Calculated properties

We ran r2SCAN on Tb2OSeF2 [No. 176] and found that its EFG tensor eigenvalue V_zz for O is 1.32 ×10²¹ V/m², its η of the EFG at O is 0.13, its abs(C_Q) for O is 0.818 MHz, its position of the highest-frequency peak in the oxygen NQR spectrum is 0.245 MHz, its EFG tensor eigenvalue V_zz for Se is -5.11 ×10²¹ V/m² and its η of the EFG at Se is 0.57.

We ran r2SCAN on YSc2IO8 [No. 65] and found that its EFG tensor eigenvalue V_zz for Y is 19.2 ×10²¹ V/m², its η of the EFG at Y is 0.55, its EFG tensor eigenvalue V_zz for Sc is -2.36 ×10²¹ V/m², its η of the EFG at Sc is 0.10, its abs(C_Q) for Sc is 12.5 MHz and its position of the highest-frequency peak in the scandium NQR spectrum is 2.68 MHz.

When Y3Sc3RuBi2 [No. 189] is calculated with r2SCAN+rVV10, the EFG tensor eigenvalue V_zz for Ru is 7.23 ×10²¹ V/m², the η of the EFG at Ru is 0.00, the abs(C_Q) for Ru is 80.4 MHz, the position of the highest-frequency peak in the ruthenium NQR spectrum is 24.1 MHz, the EFG tensor eigenvalue V_zz for Bi is -11.0 ×10²¹ V/m² and the η of the EFG at Bi is 0.00.

We ran r2SCAN on LiScCr2O8 [No. 119] and found that its EFG tensor eigenvalue V_zz for Li is 0.121 ×10²¹ V/m², its η of the EFG at Li is 0.00, its abs(C_Q) for Li is 0.117 MHz, its position of the highest-frequency peak in the lithium NQR spectrum is 0.059 MHz, its EFG tensor eigenvalue V_zz for Sc is 2.68 ×10²¹ V/m² and its η of the EFG at Sc is 0.00.

When MnPS3 [No. 14] is calculated with r2SCAN, the EFG tensor eigenvalue V_zz for Mn is -2.09 ×10²¹ V/m², the η of the EFG at Mn is 0.53, the abs(C_Q) for Mn is 16.6 MHz, the position of the highest-frequency peak in the manganese NQR spectrum is 4.76 MHz, the EFG tensor eigenvalue V_zz for P is -0.63 ×10²¹ V/m² and the η of the EFG at P is 0.84.

We ran r2SCAN on Ba2InTiO6 [No. 225] and found that its EFG tensor eigenvalue V_zz for Ba is 0.00 ×10²¹ V/m², its EFG tensor eigenvalue V_zz for In is 0.00 ×10²¹ V/m², its EFG tensor eigenvalue V_zz for Ti is 0.00 ×10²¹ V/m², its EFG tensor eigenvalue V_zz for O is 3.29 ×10²¹ V/m², its η of the EFG at O is 0.00 and its abs(C_Q) for O is 2.04 MHz.

We ran r2SCAN+U on MgFeP4O12 [C2/c] and found that its EFG tensor eigenvalue V_zz for Mg is 0.73 ×10²¹ V/m², its η of the EFG at Mg is 0.24, its abs(C_Q) for Mg is 3.53 MHz, its position of the highest-frequency peak in the magnesium NQR spectrum is 1.05 MHz, its EFG tensor eigenvalue V_zz for Fe is 16.5 ×10²¹ V/m² and its η of the EFG at Fe is 0.18.

We ran r2SCAN+rVV10 on YPuNBr3 [No. 12] and found that its EFG tensor eigenvalue V_zz for Y is 10.3 ×10²¹ V/m², its η of the EFG at Y is 0.47, its EFG tensor eigenvalue V_zz for N is 1.15 ×10²¹ V/m², its η of the EFG at N is 0.44, its abs(C_Q) for N is 0.571 MHz and its position of the highest-frequency peak in the nitrogen NQR spectrum is 0.491 MHz.

When BaCu3Si2 [No. 12] is calculated with r2SCAN, the EFG tensor eigenvalue V_zz for Ba is -9.85 ×10²¹ V/m², the η of the EFG at Ba is 0.33, the abs(C_Q) for Ba is 56.2 MHz and the position of the highest-frequency peak in the barium NQR spectrum is 28.6 MHz.

When Sc6SiP2Se3 [No. 12] is calculated with r2SCAN, the EFG tensor eigenvalue V_zz for Si is 0.29 ×10²¹ V/m², the η of the EFG at Si is 0.42, the EFG tensor eigenvalue V_zz for P is 0.11 ×10²¹ V/m² and the η of the EFG at P is 0.66.

When SrThF6 [No. 225] is calculated with r2SCAN, the EFG tensor eigenvalue V_zz for Sr is 0.00 ×10²¹ V/m², the EFG tensor eigenvalue V_zz for Th is 0.00 ×10²¹ V/m², the EFG tensor eigenvalue V_zz for F is 2.11 ×10²¹ V/m² and the η of the EFG at F is 0.00.

We ran r2SCAN on Ag5Zn2Ga5 [No. 12] and found that its EFG tensor eigenvalue V_zz for Zn is -3.80 ×10²¹ V/m², its η of the EFG at Zn is 0.47, its abs(C_Q) for Zn is 11.2 MHz and its position of the highest-frequency peak in the zinc NQR spectrum is 3.24 MHz.

We ran r2SCAN on YVGe [No. 129] and found that its EFG tensor eigenvalue V_zz for Ge is 1.61 ×10²¹ V/m², its η of the EFG at Ge is 0.00, its abs(C_Q) for Ge is 7.65 MHz and its position of the highest-frequency peak in the germanium NQR spectrum is 1.27 MHz.

When ZrRhAuZn [No. 119] is calculated with r2SCAN, the EFG tensor eigenvalue V_zz for Zn is 0.60 ×10²¹ V/m², the η of the EFG at Zn is 0.00, the abs(C_Q) for Zn is 1.78 MHz and the position of the highest-frequency peak in the zinc NQR spectrum is 0.535 MHz.

We ran r2SCAN on LiLaSiO4 [No. 14] and found that its EFG tensor eigenvalue V_zz for Li is -0.20 ×10²¹ V/m², its η of the EFG at Li is 0.46, its abs(C_Q) for Li is 0.198 MHz, its position of the highest-frequency peak in the lithium NQR spectrum is 0.102 MHz, its EFG tensor eigenvalue V_zz for La is 7.59 ×10²¹ V/m² and its η of the EFG at La is 0.23.

When Ba2MgB2S6 [No. 166] is calculated with r2SCAN, the EFG tensor eigenvalue V_zz for S is -9.10 ×10²¹ V/m², the η of the EFG at S is 0.93, the abs(C_Q) for S is 15.3 MHz and the position of the highest-frequency peak in the sulfur NQR spectrum is 8.67 MHz.

We ran r2SCAN on ZrNi2Ga3 [No. 191] and found that its EFG tensor eigenvalue V_zz for Zr is 7.11 ×10²¹ V/m², its η of the EFG at Zr is 0.00, its abs(C_Q) for Zr is 30.2 MHz, its position of the highest-frequency peak in the zirconium NQR spectrum is 9.07 MHz, its EFG tensor eigenvalue V_zz for Ni is -0.61 ×10²¹ V/m² and its η of the EFG at Ni is 0.00.

We ran r2SCAN on Sr2Pd3AuSi4 [No. 115] and found that its EFG tensor eigenvalue V_zz for Sr is -0.91 ×10²¹ V/m², its η of the EFG at Sr is 0.40, its abs(C_Q) for Sr is 6.71 MHz and its position of the highest-frequency peak in the strontium NQR spectrum is 1.10 MHz.

We ran r2SCAN+U on CoMnPtO6 [No. 163] and found that its EFG tensor eigenvalue V_zz for Co is 0.20 ×10²¹ V/m², its η of the EFG at Co is 0.00, its abs(C_Q) for Co is 2.07 MHz, its position of the highest-frequency peak in the cobalt NQR spectrum is 0.444 MHz, its EFG tensor eigenvalue V_zz for Mn is 0.04 ×10²¹ V/m² and its η of the EFG at Mn is 0.00.

We ran r2SCAN on Mg2Ti4CN [P-3m1] and found that its EFG tensor eigenvalue V_zz for Mg is -2.07 ×10²¹ V/m², its η of the EFG at Mg is 0.00, its abs(C_Q) for Mg is 9.95 MHz, its position of the highest-frequency peak in the magnesium NQR spectrum is 2.98 MHz, its EFG tensor eigenvalue V_zz for C is 0.27 ×10²¹ V/m² and its η of the EFG at C is 0.00.

We ran r2SCAN+U on Li2MgMnBr6 [R3] and found that its EFG tensor eigenvalue V_zz for Mg is 0.015 ×10²¹ V/m², its η of the EFG at Mg is 0.00, its abs(C_Q) for Mg is 0.071 MHz, its position of the highest-frequency peak in the magnesium NQR spectrum is 0.021 MHz, its EFG tensor eigenvalue V_zz for Mn is 0.01 ×10²¹ V/m² and its η of the EFG at Mn is 0.00.

We ran r2SCAN+rVV10 on GaPaCl5 [No. 15] and found that its EFG tensor eigenvalue V_zz for Ga is -1.65 ×10²¹ V/m², its η of the EFG at Ga is 0.14, its abs(C_Q) for Ga is 6.83 MHz and its position of the highest-frequency peak in the gallium NQR spectrum is 3.43 MHz.

When Y2Ru2In [No. 71] is calculated with r2SCAN, the EFG tensor eigenvalue V_zz for In is 21.1 ×10²¹ V/m², the η of the EFG at In is 0.54, the abs(C_Q) for In is 394 MHz and the position of the highest-frequency peak in the indium NQR spectrum is 64.0 MHz.

When Zr6C2O3N [No. 12] is calculated with r2SCAN, the EFG tensor eigenvalue V_zz for C is 0.44 ×10²¹ V/m², the η of the EFG at C is 0.01, the EFG tensor eigenvalue V_zz for N is 1.05 ×10²¹ V/m², the η of the EFG at N is 0.01, the abs(C_Q) for N is 0.519 MHz and the position of the highest-frequency peak in the nitrogen NQR spectrum is 0.390 MHz.

We ran r2SCAN+rVV10 on VSeCl [No. 12] and found that its EFG tensor eigenvalue V_zz for V is 3.27 ×10²¹ V/m², its η of the EFG at V is 0.23, its abs(C_Q) for V is 4.11 MHz, its position of the highest-frequency peak in the vanadium NQR spectrum is 0.877 MHz, its EFG tensor eigenvalue V_zz for Se is -5.74 ×10²¹ V/m² and its η of the EFG at Se is 0.32.

We ran r2SCAN on Ti2Fe3Sn [No. 194] and found that its EFG tensor eigenvalue V_zz for Ti is -0.76 ×10²¹ V/m², its η of the EFG at Ti is 0.00, its abs(C_Q) for Ti is 4.52 MHz, its position of the highest-frequency peak in the titanium NQR spectrum is 0.969 MHz, its EFG tensor eigenvalue V_zz for Fe is -6.43 ×10²¹ V/m² and its η of the EFG at Fe is 0.33.

When MgPd6Ga [Cmmm] is calculated with r2SCAN, the EFG tensor eigenvalue V_zz for Mg is 0.87 ×10²¹ V/m², the η of the EFG at Mg is 0.08, the abs(C_Q) for Mg is 4.17 MHz, the position of the highest-frequency peak in the magnesium NQR spectrum is 1.25 MHz, the EFG tensor eigenvalue V_zz for Ga is 5.08 ×10²¹ V/m² and the η of the EFG at Ga is 0.19.

We ran r2SCAN on Sr2Ir3ZnSn4 [No. 115] and found that its EFG tensor eigenvalue V_zz for Sr is 3.31 ×10²¹ V/m², its η of the EFG at Sr is 0.51, its abs(C_Q) for Sr is 24.4 MHz, its position of the highest-frequency peak in the strontium NQR spectrum is 3.98 MHz, its EFG tensor eigenvalue V_zz for Zn is 0.46 ×10²¹ V/m² and its η of the EFG at Zn is 0.00.

When Sc2ZrAlN [No. 123] is calculated with r2SCAN, the EFG tensor eigenvalue V_zz for N is -0.49 ×10²¹ V/m², the η of the EFG at N is 0.00, the abs(C_Q) for N is 0.243 MHz and the position of the highest-frequency peak in the nitrogen NQR spectrum is 0.183 MHz.

We ran r2SCAN+rVV10 on Sr3Mg2Sb4 [C2/m] and found that its EFG tensor eigenvalue V_zz for Mg is 0.42 ×10²¹ V/m², its η of the EFG at Mg is 0.70, its abs(C_Q) for Mg is 2.01 MHz and its position of the highest-frequency peak in the magnesium NQR spectrum is 0.560 MHz.

We ran r2SCAN on Cm(SO4)Cl [No. 14] and found that its EFG tensor eigenvalue V_zz for S is -1.46 ×10²¹ V/m², its η of the EFG at S is 0.98, its abs(C_Q) for S is 2.44 MHz, its position of the highest-frequency peak in the sulfur NQR spectrum is 1.40 MHz, its EFG tensor eigenvalue V_zz for Cl is -4.41 ×10²¹ V/m² and its η of the EFG at Cl is 0.46.

When MnGeF6 [No. 148] is calculated with r2SCAN+U, the EFG tensor eigenvalue V_zz for Mn is -0.55 ×10²¹ V/m², the η of the EFG at Mn is 0.01, the abs(C_Q) for Mn is 4.41 MHz, the position of the highest-frequency peak in the manganese NQR spectrum is 1.32 MHz, the EFG tensor eigenvalue V_zz for Ge is -0.34 ×10²¹ V/m² and the η of the EFG at Ge is 0.00.